First-principles data

low-density amorphous InGaZnO4 (4.75 g/cm³), O atom (bonded to 2 In and 1 Ga; 3.16 Å from the defect) at interstitial H (charge +1; as a hydroxyl; nearest metals Zn at 2.4 Å, In at 2.5 Å, Zn at 2.6 Å, Ga at 3.3 Å and Ga at 3.7 Å) | r2SCAN meta-GGA (remark: such values missed their lab check; a learned potential made the glass) | quadrupole coupling C_Q of ¹⁷O: 4.97 MHz | field-gradient asymmetry η: 0.19